DFT results

Q: What does scalar-relativistic r2SCAN give for an isolated pair of neutral Ar and Y atoms (lowest electronic state found, spin-unrestricted) (remark: spin-contaminated, so the true ground state's may differ)?
A: The net number of unpaired electrons at 3.5 Å is 1.

Q: What does scalar-relativistic r2SCAN give for a neutral N atom interacting with a neutral Fe atom in vacuum (best candidate found for the electronic ground state)?
A: The energy of the second-lowest electron configuration found relative to the lowest at r = 0.4 Å is 0.25 eV, the energy of the second-lowest electron configuration found relative to the lowest at r = 0.45 Å is 0.42 eV, the energy of the second-lowest electron configuration found relative to the lowest at r = 0.5 Å is 0.20 eV, the energy of the second-lowest electron configuration found relative to the lowest at r = 0.6 Å is 0.98 eV, the energy of the second-lowest electron configuration found relative to the lowest at r = 1.1 Å is 0.79 eV and the energy of the second-lowest electron configuration found relative to the lowest at r = 1.2 Å is 0.25 eV.

Q: What does rev-vdW-DF2 give for (CH$_3$)$_3$CNH$_2$ on the mixed nitrogen/titanium-terminated TiN (100) surface (remark: this method missed its lab check)?
A: The adsorption energy (negative values indicate binding) is -1.07 eV and the formation energy relative to CH$_4$(g), NH$_3$(g) and H$_2$(g) is 1.53 eV.

Task: estimate the RPBE on r2SCAN geometries result for a zinc dopant on an aluminum site in cubic RuAl (Pm-3m, No. 221) (remark: not checked against measurements).
Answer: dissolution energy of Zn with elemental bulk Zn and Al as reference states 1.66 eV

Task: estimate the optB86b-vdW result for a bilayer of WSSe (S-W-Se from the bottom) on WSSe (Se-W-S from the bottom) sliding from AbA BcB to AbA CaC stacking (bottom-up stacking notation, uppercase anions) (remark: not checked against measurements).
Answer: in-plane lattice parameter a constrained to the monolayer value 3.232 angstrom, shift in the vacuum electrostatic potential step, Δ(V$_{above}$ − V$_{below}$) 136.9 mV, switchable vertical polarization in 2D (half the absolute difference in areal dipole density between the two states) 0.606 pC/m, single-layer 2D elastic constant C$_{11}$ 138.3 N/m and single-layer 2D elastic constant C$_{12}$ 26.7 N/m

Q: What does RPBE//r2SCAN+rVV10 give for the etch reaction Cu(s) + 2 HCl(g) + 2 PMe3(g) → CuCl2(PMe3)2(g) + H2(g) of crystalline Cu (Fm-3m) (remark: only r2SCAN+rVV10 has a lab check's verdict)?
A: The net reaction energy per atom removed is -0.90 eV.

Q: What does PBEsol ΔSCF on HSE06 geometries give for a Si atom (bonded to 1 H at 1.52 Å, 1 O at 1.72 Å and 3 Si at 2.36 to 2.43 Å; bonded to the added H; 0.5 Å into the Si from the interface) at interstitial H (charge -1; 0.1 Å into the Si from the interface) in a stack of SiO2 on Si(110) (remark: atoms' shifts narrowly missed their lab check; one small model of the interface; the frozen core made Si's shifts 12% too large in test molecules)?
A: The BE(Si 2p) − mean BE(Si 2p inside defect-free Si) is -0.12 eV, the initial-state contribution to the Si 2p core-level shift relative to the mean line position inside the defect-free Si is -0.49 eV and the final-state relaxation part of the Si 2p chemical shift vs. the average line inside defect-free silicon is 0.37 eV.

Q: What does rev-vdW-DF2 give for CH$_2$CH adsorbate on Mo$_3$Si(110), Si-terminated (remark: this method missed its lab check)?
A: The formation energy referenced to gas-phase CH$_4$ and H$_2$ is 1.79 eV.

Q: What does r2SCAN+rVV10 give for a free-standing (101) film of 8 cation layers cut from polar orthorhombic (Pca21) HfO2 (polar axis c, with 1 × (O²⁻ added on the positive face and O²⁻ taken off on the negative face) per 36 Å² cell) (remark: not checked against measurements)?
A: The ⟨d$_M$–O⟩ for μ_2-O at the positive polar surface is 1.99 angstrom, the average net atomic charge (Bader) of oxygen with 2 cation neighbors at the polarization's positive face is -1.27 e, the ⟨d$_M$–O⟩ for μ_3-O at the positive polar surface is 2.13 angstrom and the average net atomic charge (Bader) of oxygen with 3 cation neighbors at the polarization's positive face is -1.32 e.

Q: What does transition-state theory on rev-vdW-DF2//r2SCAN+rVV10 give for butylsilane adsorbed on methylated amorphous SiO2 (a model of SiOCH), with 2.8 Si-CH3 and 1.4 OH per nm² (1.45 nm² cell, gas at 10 Pa) (remark: not checked against measurements; one patch of a glass that a learned potential made; the slab may have a lower form)?
A: The log10(θ) at adsorption-desorption equilibrium for the intact molecule, 250 °C, reactions ignored is -8.7.

Task: estimate the ωB97M-V/SMD//B3LYP-D4 result for Si–N bond scission by NH$_4$⁺/HF$_2$⁻ in water for the Si(NH$_2$)$_3$-NHSiH$_3$ cluster model of silicon nitride (3 additional explicit water molecules, 1 M preassociated etchant, associative pathway) (remark: this method missed its lab check).
Answer: ΔG$_{PC}$ relative to isolated reactants (T = 25 °C) -59.8 kJ/mol

Task: estimate the HSE06 (relaxed in HSE06) result for nitrogen substituting for oxygen in amorphous indium gallium zinc oxide (In:Ga:Zn = 2:1:3) (E$_F$ at the CBM, chemical potentials referenced to ½N$_2$ and ½O$_2$) (remark: a learned potential made the glass; not checked against measurements, and a related check on crystals missed).
Answer: standard deviation of the formation energy over sites, charge state +1 0.48 eV, standard deviation of the formation energy over sites, charge state 0 0.20 eV and standard deviation of the formation energy over sites, charge state -1 0.32 eV